Computed values

At the r2SCAN+rVV10 level, a 2D form of TaMoReSe6 (space group Cm, No. 8) (1L nanosheet) shows an E_vac − E_VBM of 5.34 eV.